[OFR2] LaPd4ZnAl2 [R-3m, No. 166], substitutional indium impurity at the zinc site (InZn), sublattice concentration 1/4 (remark: doubtful: it includes the strain energy of another functional's geometry): substitution energy = 0.6 eV
[DFT-PBEsol] ScPd, (110) film, about 9 Å thick: density of states within about 0.2 eV of the Fermi level = 0.821 states/eV per atom
[DFT-PBEsol] V3Ru4Ni [I4/mmm, No. 139], (100) slab, film thickness 6.3 Å: surface energy = 2.8 J/m2
[DFT-HSE06] Hf2Ni4ZnAl [P-3m1], (10-10) surface, 10.5 Å film: calculated band gap = 0.0 eV